tetragonal NbWFe<sub>2</sub>Co<sub>8</sub> (space group P-4m2), under biaxial strain of +2.25% in the (100) plane, other dimensions fixed by GGA-PBEsol (remark: doubtful) -> strain energy 18.70 meV per atom
monoclinic Rb<sub>2</sub>Si<sub>2</sub>Se<sub>5</sub> (space group C2/c), (001) plane strained biaxially by -1.2% by r²SCAN -> strain energy 0.386 meV per atom, average of the two in-plane principal stresses (tension taken as positive) -0.205 GPa
orthorhombic YAsTe (space group Pnma), +3% shear, axes [001] and [100] by GGA-PBEsol -> strain energy 1.549 meV per atom, shear stress component 0.841 GPa
monoclinic Ga<sub>4</sub>NP<sub>2</sub>As (space group Cm), uniaxial [001] strain of +1.5% by SOGGA -> strain energy 1.735 meV per atom, stress along the uniaxial loading direction (positive for tension) 2.077 GPa
A15 Mo<sub>3</sub>Al, (111) plane strained biaxially by +0.75% by CHGNet 0.3.0 (machine-learned potential) -> strain energy 0.875 meV per atom, average of the two in-plane principal stresses (tension taken as positive) 1.184 GPa
α-WB (space group I4<sub>1</sub>/amd), under biaxial strain of +1% in the (110) plane, other dimensions fixed by PET-OMat-S (machine-learned potential) -> strain energy 5.129 meV per atom, average of the two in-plane principal stresses (tension taken as positive) 7.576 GPa
rhombohedral LiTiPb<sub>2</sub>O<sub>6</sub> (space group R3), uniaxial ε_[1-100] = +3%, ε<sub>⊥</sub> = 0 by SevenNet-0 (machine-learned potential) -> strain energy 5.617 meV per atom, stress along the uniaxial loading direction (positive for tension) 4.563 GPa
LuAu2 (space group P6/mmm), +2.4% uniaxial strain along [0001] by OFR2 (remark: doubtful) -> strain energy 2.824 meV per atom
β-PbO<sub>2</sub>, +3% shear, axes [001] and [110] by r²SCAN -> strain energy 1.901 meV per atom, shear stress component 1.426 GPa
trigonal Mg<sub>2</sub>Hg<sub>6</sub>S<sub>5</sub>Se<sub>3</sub> (space group P3m1), under biaxial strain of +2.4% in the (11-20) plane, other dimensions fixed by BEEF-vdW -> strain energy 9.049 meV per atom, average of the two in-plane principal stresses (tension taken as positive) 2.095 GPa
tetragonal Ta<sub>4</sub>FeP (space group P4/mcc), (001) plane strained biaxially by -2.4% by SevenNet-l3i5 (machine-learned potential) -> strain energy 7.777 meV per atom, average of the two in-plane principal stresses (tension taken as positive) -3.205 GPa
rhombohedral Sc<sub>2</sub>AsTe (space group R-3m), uniaxial [11-20] strain of +1% by CHGNet 0.3.0 (machine-learned potential) -> strain energy 0.271 meV per atom, stress along the uniaxial loading direction (positive for tension) 0.357 GPa
Ca4Ni4Al (space group C2/m), +1.5% biaxial strain in the (010) plane by SevenNet-0 (machine-learned potential) -> strain energy 1.772 meV per atom, average of the two in-plane principal stresses (tension taken as positive) 0.905 GPa
tetragonal Hf<sub>5</sub>N<sub>4</sub> (space group I4/m), under biaxial strain of -3.6% in the (110) plane, other dimensions fixed by CHGNet 0.3.0 (machine-learned potential) -> strain energy 60.68 meV per atom, average of the two in-plane principal stresses (tension taken as positive) -22.53 GPa
orthorhombic ordered Ta<sub>0.5</sub>Nb<sub>0.5</sub>N (space group Imm2), (001) plane strained biaxially by -1% by PET-OMAD-S+D3(BJ) (machine-learned potential) -> strain energy 5.120 meV per atom, average of the two in-plane principal stresses (tension taken as positive) -8.169 GPa
tetragonal ordered MgSe<sub>0.5</sub>S<sub>0.5</sub> (space group P-4m2), uniaxial [100] strain of -3% by r²SCAN -> strain energy 4.052 meV per atom, stress along the uniaxial loading direction (positive for tension) -1.789 GPa